Simulation summary

N12-SX run on akimotoite (MgSiO3) (R-3), +4.5% uniaxial strain along [0001], other dimensions held finished: calculated minimum vertical band gap = 8.184 eV [lab value: unstrained MgSiO3 (enstatite, Pbca): band gap 8.8 eV (300 K, normal-incidence specular reflectance)]
HSE12 run on Be₃Zn₂S₅ (beryllium zinc sulfide) (R3m, no. 160) finished: calculated minimum vertical band gap = 4.776 eV
DD-RSH-CAM run on Br₄Cl₂Rb₂Zr (C2/m, no. 12), +1% uniaxial strain parallel to [010] finished: calculated minimum vertical band gap = 5.712 eV
HSEsol run on tungsten oxytetrachloride (I4, no. 79), biaxial ε∥ = -0.5%, (001) plane finished: calculated minimum vertical band gap = 2.937 eV